Computed values

[r2SCAN] tetragonal SrMn₃O₄ (P4/mmm): electronic density of states near the Fermi level (within about 0.2 eV) = 0.248 states/eV per atom, maximum site-projected spin moment = 3.873 μ_B